Computed values

Crystal  Case  Theory  Remark  Log10 of the reaction probability per collision from the gas (300 °C, if the layer doesn't block it)
reaction Mo(PhMe)2* → Mo(PhMe)* + PhMe* on Mo(110) precovered with 9.1 O per nm²  1.75 nm² of surface per periodic cell  harmonic transition-state theory on optB88-vdW//rev-vdW-DF2  the same calculation in rev-vdW-DF2 missed its lab check on clean surfaces' barriers; the barrier may be too high, as the path starts above the reactants' lowest state; the path may rise further; any barrier to entering the layer is left out; only an estimate, as no saddle converged; may be too fast, as any rise to the separated fragments isn't counted  -5.7
reaction Ru(dmpd)2* → Ru(dmpd)* + dmpd* on Ru(0001) precovered with 0.6 dmpd per nm²  1.59 nm² cell, dmpd: 2,4-dimethylpentadienyl  harmonic transition-state theory on RPBE//rev-vdW-DF2  the path may rise further; any barrier to entering the layer is left out; only an estimate, as no saddle converged; may be too fast, as any rise to the separated fragments isn't counted  -26.1